First-principles data

Calculations on orthorhombic Hf2ZrIrAu2Al3 (space group Amm2) with r²SCAN yield an ε1 at 633 nm of 4.0 and an imaginary part of the dielectric function at 633 nm of 18. With r²SCAN, we obtain for monoclinic ZrNiAl3 (space group P2_1/m) a g(EF) of 0.44 per eV per atom. Calculations on orthorhombic Li7Sn2 (space group Cmmm) with r²SCAN yield a number of 5s electrons per tin atom in filled states of 1.5, a normalized first moment of the occupied Sn 5s projected density of states about EF of -7.21 eV, a number of 5p electrons per tin atom in filled states of 4.1 and a normalized first moment of the occupied Sn 5p projected density of states about EF of -1.80 eV. Calculations on Sr2ZrTiO6 (space group P4mm) with r²SCAN yield a band-gap shift per unit pressure of 11.3 meV/GPa, a calculated band gap volume deformation potential of -1.73 eV, a calculated derivative of the smallest direct gap with respect to ln V of 0.01 eV and a B of 153 GPa. With r²SCAN, we obtain for CaPdZnGa2 (space group I-4m2) an interband part of Im ε(ω) at a photon energy of 3 eV of 6.1 and an interband part of Im ε(ω) at a photon energy of 5 eV of 6.7. Calculations on CrFeRu2 (space group Amm2) with r²SCAN yield an average volume per atom of 12.9 Å^3/atom. Calculations on Sr4N2Br (space group R-3m) with r²SCAN+rVV10 yield an ε1 at 633 nm of 5.6 and an imaginary part of the dielectric function at 633 nm of 1.4. With r²SCAN, we obtain for hexagonal Ca3Ag3SiP2 (space group P-62m) a CIE L* of 70, a redness (a*) of -2, a CIELAB yellow-blue coordinate b* of -8 and a colour coordinate C* (CIELAB) of 8. With r²SCAN+rVV10, we obtain for Ag3IrBr8 (space group R-3m) an avg. Bader vol. (Ag) of 19.1 Å^3, an avg. Bader vol. (Ir) of 15.8 Å^3 and an avg. Bader vol. (Br) of 30.5 Å^3. With r²SCAN, we obtain for orthorhombic Li2B3O4F3 (space group P2_12_12_1) a number of 2p electrons per boron atom in filled states of 1.0, a mean energy of the filled boron 2p states measured from the valence band edge of -4.84 eV, a number of 2p electrons per oxygen atom in filled states of 5.0, a mean energy of the filled oxygen 2p states measured from the valence band edge of -2.51 eV, a number of 2p electrons per fluorine atom in filled states of 5.6 and a mean energy of the filled fluorine 2p states measured from the valence band edge of -3.21 eV. Calculations on orthorhombic CaMg4Ga2 (space group Cmmm) with r²SCAN yield a ratio of absorption cross-section to particle volume for a small sphere suspended in water at wavelengths of 400 to 700 nm of 14 μm²/μm³ and a ratio of absorption cross-section to particle volume for a small sphere suspended in water at wavelengths of 700 to 1350 nm of 4.8 μm²/μm³. With r²SCAN, we obtain for tetragonal CuMg7O8 (space group P4/mmm) a shortest Mg–O bond length of 2.08 angstrom and a shortest Cu–O bond length of 2.10 angstrom. With r²SCAN, we obtain for cubic MgNiPdSn (space group F-43m) an average volume per atom of 15.6 Å^3/atom. Calculations on orthorhombic EuSbO2Cl (space group Cmcm) with r²SCAN yield an absolute value of the spin moment μS at the Eu site (SOC included) of 6.73 Bohr magnetons and a spin contribution to the total magnetic moment with SOC of 6.98 μB per formula unit. With r²SCAN+rVV10, we obtain for C8H15AlN4O8P2 (space group P-1) an elastic stiffness C11 of 42.8 GPa, an elastic stiffness C12 of 19.8 GPa, an elastic stiffness C13 of 13.6 GPa, an elastic stiffness C22 of 54.5 GPa, an elastic stiffness C23 of 18.7 GPa and an elastic stiffness C33 of 28.6 GPa. Calculations on orthorhombic PtGeS (space group Pca2_1) with r²SCAN yield a b-axis hole mass mh,b of 0.31 m_e, a m*h,a of 0.41 m_e and a m*h,∥c of 0.74 m_e.